A neutral native S interstitial in Mo$_{2}$S$_{3}$Te [No. 156] (24-atom cell) was studied in rev-vdW-DF2, where its computed HOMO-LUMO gap equals 0.000 eV.